When the (0001) surface plane of MAX-phase V2GaC is calculated with DFT (r2SCAN) (remark: on the V side of (0001), with the saddle 1.32 eV below the gas), the r2SCAN N2(g) dissociative chemisorption barrier is 0.00 eV.